DFT results

According to r²SCAN on r²SCAN+rVV10 geometries, an N atom (in C8H23HfN4; bonded to 2 C and Hf; one of 2 alike) of the adsorbed product of the step O-Hf(NEtMe)3* + Me2NNH2 → O-Hf(NEtMe)2(NHNMe2)* + HNEtMe (earlier: Hf(NEtMe)4 binds at O-H and loses NEtMe as HNEtMe) on (101)-oriented α-cristobalite SiO2 with a single-silanol surface concentration of 4.9 × 10¹⁴ cm⁻² (coverage 0.61 per nm²) (remark: the product may have lower forms) has a ground-state QTAIM charge of N of -1.29 e, a final-state Bader charge of N, including the core-hole charge of -1.20 e, a Bader electrons gained by the adsorbate upon core-hole creation (overestimates the charge transfer) of 0.11 and an initial-state ΔBE(N 1s) range across like atoms (max − min) of 0.06 eV.